BiIrMo3O12 in P21/c by DFT (r2SCAN) -> average volume per atom 19 Å³/atom
Th2Tc2FeCoSi4 in Ibam by DFT (r2SCAN) -> max. atomic moment 1.77 μB, magnetization 0.00 T, magnitude of the spin polarisation P at the Fermi energy 0.00 %
RaAc7Sb5Te2Se in P4/mmm by r²SCAN+rVV10 -> mass per unit volume 7.46 g cm⁻³, cohesion energy 4.81 eV atom⁻¹, density of states at the Fermi level 0.267 per eV per atom
Ag3AuRu2(SO4)6 in P-1 by DFT (r2SCAN) (remark: the magnetic order is undecided) -> magnetic moment per atom 0.1 μ_B/atom
YAg2Ga(112) surface in Pmma by DFT (r2SCAN) -> WF 3.4 eV
BeTi16V7O40 in P1 by r²SCAN+U -> max. atomic moment 2.02 μB, magnetization 0.05 T, ferromagnetic stabilization energy relative to the lowest competing magnetic order -2 meV per magnetic atom
CaLaPd2 in Pmc21 by DFT (r2SCAN) -> mass per unit volume 6.67 g cm⁻³, energy relative to competing phases 8 meV/atom, cohesion energy 4.33 eV atom⁻¹, density of states at the Fermi level 0.64 per eV per atom
Cd3SiO5 in P4/nmm by DFT (r2SCAN) -> mass per unit volume 6.35 g cm⁻³, energy relative to competing phases 1 meV/atom, cohesion energy 4.34 eV atom⁻¹
Cu3In5Sn in P3m1 by DFT (r2SCAN) -> bulk modulus B0 71 GPa
EuAl3(10-12) surface in P63/mmc by DFT (r2SCAN) -> surface formation energy 1.0 J m-2
RbHf2W3N6 in P-6m2 by DFT (r2SCAN) -> magnetic moment per atom 0.0 μ_B/atom
KCo2Al9 in P6/mmm by DFT (PBEsol) -> E_form -0.3 eV atom⁻¹
AlRuO3(01-12) surface in R32 by DFT (r2SCAN) -> ionisation energy 4.8 eV
LiCuAl2Se4 in I-4, (101) surface, against: water by band alignment (HSE06, as a correction to r²SCAN+rVV10) (remark: from the mean of two faces 0.5 eV apart; about 0.4 eV more on a face of like energy) -> HSE06 driving force for photocatalytic H₂ evolution at pH 7 0.87 eV
Ta2FeOsAl2 in P21/m by DFT (r2SCAN) -> majority-minus-minority spin polarisation of the current 10 %, smallest unscreened plasma frequency for any polarisation direction 2.67 eV, maximum plasma frequency over all directions 3.66 eV, electron mean free path–resistivity product λρ_0 17.6 10⁻¹⁶ Ω m², ρ0λ along the optimal transport axis 12.9 10⁻¹⁶ Ω m², ρ0λ along the worst transport axis 22.1 10⁻¹⁶ Ω m²
Li5Ni2Co3O10 in P-1 by r²SCAN+U -> E_form -1.6 eV atom⁻¹
InAlO3 in R3c by hybrid DFT (HSE06) -> E_form -2.3 eV atom⁻¹
CaPm31N31S in I4mm by DFT (r2SCAN) -> mass per unit volume 7.74 g cm⁻³
BaTi15C12O6 in P-31m by DFT (r2SCAN) -> magnetic moment per atom 0.0 μ_B/atom
CrVO4-type VPO4(001) surface by DFT (r2SCAN) -> surface formation energy 1.1 J m-2
Ni2AlSi in P63/mmc, (10-16) surface, no spin by DFT (r2SCAN) -> WF 4.5 eV
Y2NiSn6(131) surface in Cmmm, spin-paired calculation by DFT (r2SCAN) -> WF 4.0 eV
Cr2Mn2SiB4(101) surface in Immm by DFT (r2SCAN) -> surface formation energy 2.4 J m-2
Zr2Fe3Ni(101) surface in P1 by DFT (r2SCAN) -> surface formation energy 2.3 J m-2